r²SCAN with semicore states run on a-InGaZnO (In:Ga:Zn = 2:3:1), Ga atom (bonded to 4 O at 1.80 to 1.90 Å), no defects, quench #5 (remark: such values missed their lab check; a learned potential made the glass) finished: quadrupole coupling C_Q of ⁷¹Ga = -16.8 MHz
HISS run on Ga dangling bond with three N back-bonds and added OH near the Si3N4 interface on the polar faces of GaN, 0.6 Å deep in GaN, interface 1, Ga-face (0001) GaN/Si3N4 (remark: one site in one model; the site was built around H, so may be tight; a lower structure may be missing; its depth differs with its charge; not checked against measurements) finished: passivation reaction energy (negative if exothermic) exchanging atoms with O2 molecules and H2 molecules (Fermi level at mid-gap of GaN) = -3.33 eV, passivation reaction energy (negative if exothermic) from H2O, releasing 1/2 H2 (Fermi level at mid-gap of GaN) = -0.57 eV
r²SCAN-D4/SMD//B3LYP-D4 with no outer waters run on the aqueous conversion of [GeF(OH)(H2O)2] (seesaw, singlet) to [GeF(OH)] (bent, singlet), balanced by liquid water (remark: not checked against measurements) finished: standard Gibbs energy change at 25 °C = 4.8 kJ/mol
rev-vdW-DF2 run on cluster of 6 Re atoms on the clean β-Si3N4(0001) surface, unreacted on the surface (remark: the same calculation in r2SCAN+rVV10 missed its lab check; the surface is metastable, as it has a lower form) finished: energy of the heaped or upright form less the flat-lying form = -1.20 eV
harmonic transition-state theory on RPBE//rev-vdW-DF2 run on HCOOH* → HCO* + OH* elementary step on ruthenium (0001) with 1.3 1,3-cyclohexadiene molecules per square nanometre, 1.59 nm² cell, chd: 1,3-cyclohexadiene (remark: the search may have missed a lower arrangement of the layer) finished: log10 of the forward rate constant in s⁻¹ (200 °C) = 7.1, log10 of the forward rate constant in s⁻¹ (300 °C) = 8.0, log10 of the forward rate constant in s⁻¹ (400 °C) = 8.6
HSE06 (relaxed in HSE06) run on interstitial hydrogen in amorphous Ga2O3, model 6 (180 atoms/cell), Fermi level at EC, reservoir ½H2 (remark: a learned potential made the glass; not checked against measurements; includes a lasting rearrangement of the glass) finished: formation energy at the most stable site (charge -1, as a hydroxyl beside two trapped electrons) = -0.19 eV
r²SCAN on HSE06 geometries run on 4H-SiC, B-for-C substitution adjacent to an Al-for-Si substitution, 4H polytype, charge +1, spin 1/2, on the hexagonal site of Si and the quasi-cubic site of C, about Cs symmetry, nucleus: Si with 3 C at 1.86 to 1.90 Å and 1 B at 1.96 Å, 1.96 Å from the atom with the most spin, mean of 2 alike (remark: this charge is never the stable one; probably depends on the cell's size; a mean over unlike nuclei or directions; the isotropic part lacks core polarization) finished: isotropic ²⁹Si hyperfine coupling a = 5.60 MHz, axial ²⁹Si hyperfine coupling b (A∥ = a + 2b) = -5.88 MHz
HSE06 on r²SCAN geometries run on InAlP2 in the P-4m2 structure with 12.5% Si occupancy of the In sublattice (1.4×10²¹ cm⁻³), ordered-alloy model without spin-orbit coupling, periodic arrangement of neutral dopant atoms, undoped bulk r2SCAN cell dimensions (remark: this method missed its lab check) finished: optical effective mass (undoped host with as many electrons in rigid bands) = 0.438 m_e, unscreened plasma energy (undoped host with as many electrons in rigid bands) = 2.07 eV
PBEsol run on CuAl intermetallic [C2/m], rearranged defect originating from H_Al, initially on the 4i Al site, nearest neighbor Cu at 2.50 Å, β = 125° (remark: not checked against measurements; a host atom left its site as it relaxed) finished: formation energy relative to that of H's most stable site (extreme Cu-rich limit, where a native defect costs no energy) = 0.85 eV, formation energy relative to that of H's most stable site (extreme Al-rich limit, where a native defect costs no energy) = 1.47 eV, formation energy relative to that of H's most stable site (chemical potentials midway between their two extremes) = 1.08 eV
LAK on r²SCAN geometries run on a-InGaZnO (In:Ga:Zn = 3:2:1), O atom (bonded to 1 In and 2 Ga; 3.30 Å from the defect) at an O vacancy (charge 0; the missing O was bonded to 3 In and 1 Zn; nearest metals In at 1.9 Å, Zn at 1.9 Å, In at 2.1 Å, In at 3.2 Å and Zn at 3.5 Å) (remark: such values missed their lab check; a learned potential made the glass; it may ionize in a larger cell) finished: quadrupole coupling C_Q of ¹⁷O = 5.90 MHz
r²SCAN+rVV10 run on fluorinated alpha-Al2O3(0001), 10.2 F/nm², reaction Al* + 3 F* + Hdmae(g) → Al vacancy + AlF2(dmae)(g) + HF(g) (dmae = 2-dimethylaminoethoxide) at a top Al atom (originally bonded to 3 F and 3 O), reconstructed surface, 1.37 nm² cell (remark: this method missed its lab check on which materials etch; the surface has many rebuilt forms, and lower ones may exist) finished: overall reaction energy per atom removed = 3.89 eV
r²SCAN on r²SCAN+rVV10 geometries run on clean AlN(10-10) surface, C atom (in C4H10AlO; bonded to 3 H and C; one of 2 alike) of reacted AlMe2(OiPr) (split into C4H10AlO (on Al and N) and CH3 (on Al)), adsorption density 0.59 nm⁻² (remark: other products may be lower) finished: Bader charge of C (ground state) = -0.01 e, Bader charge of C (with the core hole, counting its charge) = -1.11 e, adsorbate's gain of Bader electrons with the core hole (which overstates the charge transfer) = 0.11, range of the initial-state C 1s shifts over the like atoms (highest less lowest) = 0.28 eV